First-principles data

bare Ir(111), surface Ir atom (bonded to 9 Ir, and to N of the adsorbate; 0.1 Å above the adsorbate-free surface's top heavy atom; one of 2 alike) beside intact adsorbed N2H4, coverage 0.98 per nm²; RPBE ΔSCF on r²SCAN+rVV10 geometries; Fermi-referenced Ir 4f7/2 XPS binding energy calibrated to a single measured peak: 60.71 eV; ΔBE(Ir 4f7/2) vs. the substrate peak: -0.10 eV